Calculated properties

DFT (PBEsol) run on K2CuP (Cmcm), neutral Cu interstitial, 32-atom cell, from the pure elements finished: ΔEf = 2.4 eV
DFT-LDA run on rhombohedral C1 Sn1 Y2 (R-3m), neutral interstitial H atom, 28-atom supercell, elemental reference states (remark: doubtful: it includes the strain energy of another functional's geometry) finished: ΔEf = -0.8 eV
PET-MAD-S 1.6 (machine-learned potential) run on rhombohedral Ga3 Rh4 Sc1 (R-3m), neutral Sc vacancy, 32-atom supercell, elemental reference states finished: ΔEf = 2.9 eV
DFT (r2SCAN) run on Cd6SSeTe4 (P3m1), neutral Se-on-Te antisite (site 1 of 4), 36-atom cell, from the pure elements finished: ΔEf = -0.4 eV